First-principles data

r2SCAN meta-GGA run on amorphous In-Ga-Zn oxide (In:Ga:Zn = 1:3:6), O atom (bonded to 2 Ga and 2 Zn; 2.65 Å from the defect) at an O vacancy holding one H (charge -1; as H on metal; the missing O was bonded to 2 Ga and 1 Zn; nearest metals Ga at 1.8 Å, Zn at 2.0 Å, Ga at 2.4 Å, Zn at 2.5 Å and Zn at 3.1 Å) (remark: not checked against measurements; a learned potential made the glass; it may ionize in a larger cell; metals trap two of the electrons, and in HSE06 such forms are almost never as stable as charge +1; without the cell's charged background, about 0.2 eV higher per unit of positive charge; with the core hole its sign may differ) finished: initial-state oxygen 1s core-electron binding energy minus its mean value in the film without defects = 0.62 eV, initial-state O 1s core-level shift (CLS) from the same atom's binding energy in the pristine structure = -0.31 eV
r²SCAN ΔSCF on r²SCAN+rVV10 geometries run on bare, unpassivated NiSi(010) (space group No. 62, Pnma setting, b shortest), F atom (bonded to W; F-W 1.87 Å) of intact adsorbed WF6, areal coverage of 0.89 per square nanometer (remark: its lab check passed, but had no case like this; the thin slab distorts; the surface is metastable, as it has a lower form; partly dissociated, with a bond stretched by over 18%; at best metastable, as a reacted form is lower) finished: F 1s core-electron binding energy (CEBE) from E_F on a scale anchored to one measured line = 684.14 eV
r2SCAN meta-GGA run on amorphous In-Ga-Zn oxide (In:Ga:Zn = 3:1:2), In atom (neighbours O at 2.06, 2.16, 2.19, 2.27, 2.36 and 2.60 Å; nearest metal In at 3.40 Å; 4.03 Å from the defect) at an O vacancy (charge +1; the missing O was bonded to 1 In, 1 Ga and 2 Zn; nearest metals In at 1.8 Å, Zn at 2.2 Å, Zn at 2.6 Å, Ga at 3.0 Å and Ga at 3.6 Å) (remark: a learned potential made the glass; this form is never the stable one in HSE06) finished: N_s↑ − N_s↓ in the atom's PAW sphere = 0.002 electrons, p-orbital spin population in the atom's PAW sphere = 0.000 electrons, l = 2 spin population in the atom's PAW augmentation sphere = 0.000 electrons
r²SCAN+rVV10 run on freestanding HfO2 membrane with (011) faces and 8 cation layers, derived from the polar oIII polymorph (Pca2_1), polar axis ∥ c, H2O adsorbed on both sides (2 per side per 37 Å² cell), the positive side losing 1 H⁺ per cell to the negative side (remark: not checked against measurements; rough, as the bare film leaves this phase) finished: H2O uptake energy per cell with respect to the clean slab (negative values favor uptake) = -6.349 eV